crystal  symmetry  case  method  remark  ΔE_sub [eV]
Ta2W2S7Te  P3m1  P substituting for S (site 5 of 7), 1 in 21  r2SCAN+D3(BJ)-ATM+SOC  -  2.23
Hf₃ZrN₂  #164  Mo incorporated on the Zr sublattice (MoZr), on 1 of 6 sublattice sites  hybrid DFT (HSE06)  -  1.56
MnRhAsO  #129  Cl incorporated on the O sublattice (ClO), on 1 of 8 sublattice sites  hybrid DFT (HSE06)  doubtful: it includes the strain energy of another functional's geometry  1.37
Sr2Rh4NiSb3  C222  Pt substituting for Rh (site 2 of 3), 1 in 12  hybrid DFT (HSE06)  doubtful  0.15
Ba2ScP2  C2/c  C substituting for P, 1 in 12  hybrid DFT (HSE06)  -  3.30
Ti2NbSn  P42/mmc  Zr substituting for Nb, 1 in 8  r2SCAN+SOC  -  -0.12
silver lanthanum molybdate  #82  Cu incorporated on the Ag sublattice (CuAg), on 1 of 4 sublattice sites  DFT-PBEsol  -  0.43
TaMn₄Rh  #216  Cr incorporated on the Mn sublattice (CrMn), on 1 of 16 sublattice sites  TM  doubtful: it includes the strain energy of another functional's geometry  0.13
6H-BaFeO3  P63/mmc  K substituting for Ba (site 2 of 2), 1 in 6  DFT-PBEsol  -  3.81
A15 V3Au  Pm-3n  Ag substituting for V, 1 in 24  r2SCAN+SOC  doubtful: it includes the strain energy of another functional's geometry  1.11
LiUN2  I41/amd  O substituting for N, 1 in 16  DFT (LDA)  doubtful: it includes the strain energy of another functional's geometry  -2.51
AlB₂P₃  #186  Ge incorporated on the B sublattice (GeB) (site 2 of 2), on 1 of 16 sublattice sites  r2SCAN+D3(BJ)  -  1.74
Hg₂SeTe  #122  Sb incorporated on the Te sublattice (SbTe), on 1 of 8 sublattice sites  DFT (r2SCAN)  -  1.00
Sc6Al2N  Fm-3m  Ga substituting for Al, 1 in 8  DFT (r2SCAN)  -  -0.35
pyrite-type iridium dioxide  -  Br incorporated on the O sublattice (BrO), on 1 of 16 sublattice sites  hybrid DFT (HSE06)  doubtful: it includes the strain energy of another functional's geometry  4.62
SrNi₄O₈  #166  Ge incorporated on the O sublattice (GeO) (site 2 of 2), on 1 of 16 sublattice sites  hybrid DFT (HSE06)  doubtful: it includes the strain energy of another functional's geometry  -1.85
Sr₃SeTe₂  #12  S incorporated on the Se sublattice (SSe), on 1 of 5 sublattice sites  DFT (LDA)  doubtful: it includes the strain energy of another functional's geometry  -0.24
KAuCdSe₂  #2  Ca incorporated on the K sublattice (CaK), on 1 of 6 sublattice sites  DFT-PBEsol  -  -0.10
Pd₂GeO₆  -  As incorporated on the O sublattice (AsO) (next to 2 Ge and 1 Pd) in a sheet, on 1 of 30 sublattice sites  DFT (r2SCAN)  -  3.48
TlCuS  #129  Pd incorporated on the Cu sublattice (PdCu), on 1 of 8 sublattice sites  DFT (r2SCAN)  doubtful: it includes the strain energy of another functional's geometry  0.22
La2Ni2GeSi  P-6m2  Pt substituting for Ni (next to 3 Ge), 1 in 8  optPBE-vdW  -  -0.99
Sc₅Ge₃  #193  Hf incorporated on the Sc sublattice (HfSc) (8-fold site), on 1 of 20 sublattice sites  OFR2  doubtful: it includes the strain energy of another functional's geometry  0.46
Sr₂Ir₃AuGa₄  #21  Pb incorporated on the Ga sublattice (PbGa) (site 1 of 3), on 1 of 12 sublattice sites  BEEF-vdW  doubtful: it includes the strain energy of another functional's geometry  1.42
Pb₄Sn₄Se₃Te₅  #8  Bi incorporated on the Pb sublattice (BiPb) (site 1 of 3), on 1 of 8 sublattice sites  DFT-PBEsol  -  0.83
Ir₄Ni  #166  Ag incorporated on the Ni sublattice (AgNi), on 1 of 7 sublattice sites  DFT (r2SCAN)  -  1.04
Ba₃FeN₃  #176  P incorporated on the N sublattice (PN), on 1 of 12 sublattice sites  DFT-PBEsol  -  0.48
chalcopyrite ZnSiAs2  I-42d  Ni substituting for Zn, 1 in 8  vdW-DF  doubtful: it includes the strain energy of another functional's geometry  1.39
Ir₂Ga₉  #7  Ge incorporated on the Ga sublattice (GeGa) (site 4 of 9), on 1 of 36 sublattice sites  DFT (r2SCAN)  -  0.38
CsBeBr₃  #12  Te incorporated on the Br sublattice (TeBr) (5-fold site), on 1 of 24 sublattice sites  PET-OMat-S (machine-learned potential)  -  2.76
Y4PtIn3  P4/mmm  Pd substituting for Pt, 1 in 4  r2SCAN+SOC  doubtful: it includes the strain energy of another functional's geometry  0.62
stannite Cu2CdSnS4  I-42m  Si substituting for Cu, 1 in 8  mBEEF  doubtful: it includes the strain energy of another functional's geometry  1.73
TiTa₂C₂  #15  N incorporated on the C sublattice (NC), on 1 of 12 sublattice sites  BEEF-vdW  doubtful: it includes the strain energy of another functional's geometry  -1.05